Computed values

[DFT (r2SCAN)] aluminum (space group Fm3̄m), point defect Ga_Al: local magnetic moment on Ga = 0 Bohr magnetons, shortest gallium-aluminum distance = 2.83 Å
[PBEsol ΔSCF on r2SCAN+rVV10 geometries] (1̄11)-oriented monoclinic HfO₂ after surface hydroxylation (2.3 × 10¹⁴ terminal and 2.3 × 10¹⁴ bridging OH groups/cm²), O atom (in C8H18HfO2; bonded to C and Hf, and to Hf of the surface) of the adsorbed product of the step O-H* + O-Hf(OtBu)3* → (O)2Hf(OtBu)2* + tBuOH (earlier: Hf(OtBu)4 binds at O-H and loses OtBu as tBuOH), surface coverage 0.76 nm⁻² (remark: not checked against measurements; the product may have lower forms): core-level O 1s binding-energy shift (relative to O bonded to C and Hf in gaseous Hf(OtBu)4) = -0.30 eV
[RPBE//r2SCAN+rVV10] fluorinated monoclinic ZrO2(-111), with 18.0 F per nm², reaction Zr(acac)3* + F* + Hacac(g) → Zr(acac)4* + HF(g) at a top Zr atom (originally bonded to 6 F; already out on the surface, 6.4 Å from its lattice site), in a rebuilt form of the surface, 1.33 nm² cell (remark: not checked against measurements; a state may be metastable; crowded by its periodic images; the surface has many rebuilt forms, and lower ones may exist; the surface is metastable, as it has a lower form): ligand uptake energy (negative = exothermic) = 2.14 eV
[r2SCAN ΔSCF on r2SCAN+rVV10 geometries] clean GaN(101̄0) slab, Cl atom (in CH3AlCl; bonded to Al, and to Ga of the surface) of reacted AlMe2Cl (split into CH3AlCl (on Ga and N) and CH3 (on Ga)), surface coverage 1.01 nm⁻² (remark: not checked against measurements; other products may be lower): Cl 2p3/2 core-level shift vs. gas-phase dimethylaluminum chloride (Cl bonded to Al) = -0.88 eV, initial-state part of the Cl 2p3/2 shift (relative to Cl bonded to Al in gaseous AlMe2Cl) = 1.05 eV, final-state (screening) part of the Cl 2p3/2 shift (relative to Cl bonded to Al in gaseous AlMe2Cl) = -1.93 eV
[r2SCAN+rVV10] H-terminated 4H-SiC(0001̄) (one H per surface C atom), etch step (*Si)2CH2 + H(g) → (*Si)CH3 + *Si• (H• breaking the C-Si back bond, from the C side; once the site has reacted with 1 H2), in-plane cell area of 0.98 nm² (remark: on the hexagonally stacked one of this polytype's two terraces): pre-reaction highest occupied energy level of the slab with respect to vacuum = -4.17 eV, lowest unoccupied level of the slab relative to the vacuum level before reaction = -1.27 eV, change in surface-normal dipole per cell at the TS vs. the pre-reaction surface (outward positive) = -0.18 e Å
[HISS] interstitial H near the interface of Si3N4 on the polar faces of GaN, 3.7 Å into the GaN from interface 1, the Ga face, (0001), of GaN against Si3N4, bonded to 1 N at charge +1, bonded to 2 Ga at charge -1 (remark: one site in one model; its depth differs with its charge; the same calculation in HSE06 missed its lab check): +1/-1 trap level above the GaN valence band edge = 3.31 eV
[r2SCAN+rVV10//rev-vdW-DF2] surface reaction PH₃_ads → PH₂_ads + H_ads on RuAl(110), Al/Ru termination (remark: the same calculation in rev-vdW-DF2 missed its lab check; the saddle is mainly another motion than the bond's breaking; the slab's lower magnetic state isn't used): transition-state energy relative to the adsorbed reactant = 0.04 eV, ETS relative to the gas-phase reactant = -1.87 eV
[PBE0-D3(BJ)/SMD//B3LYP-D4] H₂O₂ + Sn(OH)₃(NHSnF₃) → SnF₃(OOH) + Sn(OH)₃(NH₂) (in water), 1 molar in pure water, molecules treated as undissociated, explicit solvent omitted (remark: checked against only a few measurements): free-energy change ΔG from reactants to products at 25 °C = 25.8 kJ mol⁻¹
[optB88-vdW//rev-vdW-DF2] Al(C₂H₅)F₂ adsorbate on Ni₂Al₃(101̄1), Al-terminated (remark: the same calculation in rev-vdW-DF2 missed its lab check on binding energies): ΔG_ads (harmonic approximation, 200 °C, 10 Pa) = -1.11 eV, ΔG_ads (harmonic approximation, 300 °C, 10 Pa) = -0.83 eV, ΔG_ads (harmonic approximation, 400 °C, 10 Pa) = -0.56 eV
[LAK on r2SCAN geometries] amorphous In-Ga-O with In:Ga = 1:5, In atom (bonded to 5 O; to 4 O without the defect; 3.99 Å from the defect) at interstitial H (charge -1; as H on metal; nearest metals Ga at 1.7 Å, In at 1.8 Å, Ga at 2.3 Å, In at 2.8 Å and Ga at 3.6 Å) (remark: such values missed their lab check, which had only other elements; a learned potential made the glass; usually not the lowest form at this charge): indium-115 quadrupolar coupling C_Q = 249 MHz
[a collision-limit estimate on CCSD(T)//PBE0-D3(BJ)] gas-phase reaction SiMe3(O2CH) → SiMe3 + O2CH (remark: not checked against measurements; a large T1 diagnostic; the program warned about an electronic state): log10 of an upper bound on the high-pressure rate constant in s⁻¹ at 200 °C = -39.0, log10 of an upper bound on the high-pressure rate constant in s⁻¹ at 300 °C = -28.9, log10 of an upper bound on the high-pressure rate constant in s⁻¹ at 400 °C = -21.8
[r2SCAN+rVV10 on rev-vdW-DF2 geometries] hydroxylated rutile SnO2(110), with 4.7 terminal OH and 4.7 bridging OH per nm², ordered monolayer of the silanetriol C4H12O3Si (O-H* + R-Si(OH)3 → O-Si(OH)2R* + H2O, R = butyl) (remark: this kind of calculation missed its lab check; sensitive to the slab's thickness; the silanes aren't cross-linked; at one density or more, includes a rearrangement of the surface): most favorable packing density by energy per molecule (3.11 or 4.66) = 3.11 molecules/nm²